First-principles data

With PBEsol, we obtain for rhombohedral InYSc$_{2}$O$_{6}$ in R3 (remark: doubtful) a hole conductivity effective mass (directional harmonic mean) of 2.678 m_e.

Calculations on orthorhombic Ga$_{3}$InPAs$_{2}$Sb in Pmm2 with PBE (remark: doubtful: the gap is so narrow that the bands may be inverted) yield a hole conductivity effective mass (directional harmonic mean) of 0.058 m_e.

With rev-vdW-DF2, we obtain for monoclinic Ge$_{2}$BiSb$_{3}$Te$_{8}$ in Cm (remark: doubtful: the gap is so narrow that the bands may be inverted) a hole conductivity effective mass (directional harmonic mean) of 0.327 m_e.

Calculations on Sn3SeS5 in R3 with PBE+D3(BJ) yield a hole conductivity effective mass (directional harmonic mean) of 0.754 m_e and an enthalpy of mixing ΔH$_{mix}$ from the P$\bar{3}$m1 end members SnS$_{2}$ and SnSe$_{2}$ of 3.075 meV/atom.

With PBEsol, we obtain for Rb4F2BrCl in P4/m (remark: doubtful) a hole conductivity effective mass (directional harmonic mean) of 1.282 m_e.

With PBE, we obtain for orthorhombic HgCdMgTe$_{3}$ in Imm2 a hole conductivity effective mass (directional harmonic mean) of 0.183 m_e.

Calculations on In₂AlGaS₆ in P1 with PBE+D3(BJ) (remark: doubtful) yield a hole conductivity effective mass (directional harmonic mean) of 0.934 m_e.

With r2SCAN, we obtain for monoclinic SnHfZrPb$_{3}$O$_{9}$ in Pm a hole conductivity effective mass (directional harmonic mean) of 0.795 m_e and an enthalpy of mixing ΔH$_{mix}$ from the Amm2 end members Pb$_{3}$ZrSn$_{2}$O$_{9}$ and Pb$_{3}$ZrHf$_{2}$O$_{9}$ of -3.981 meV/atom.

With PBEsol, we obtain for In4AlGaP2As4 in P1 a hole conductivity effective mass (directional harmonic mean) of 0.072 m_e, an isotropic shear modulus μ (Hill approximation) of 32.80 GPa, a polycrystalline Young's modulus (Hill) of 84.09 GPa, a Γ-point frequency of the computational cell's topmost phonon branch of 406.7 1/cm and an enthalpy of mixing ΔH$_{mix}$ from the Cm end members In$_{2}$GaPAs$_{2}$ and In$_{2}$AlPAs$_{2}$ of 0.417 meV/atom.

Calculations on rhombohedral InBiSe$_{3}$ in R3m with LDA yield a hole conductivity effective mass (directional harmonic mean) of 0.360 m_e.

Calculations on monoclinic Al$_{6}$AsPN$_{4}$ in Cm with BLYP yield a hole conductivity effective mass (directional harmonic mean) of 1.043 m_e.

Calculations on a two-dimensional structure of monoclinic Pb$_{3}$MgI$_{8}$ in P2/m (2-layer slab) with PBE+D3(BJ) yield a hole conductivity effective mass (directional harmonic mean) of 1.521 m_e.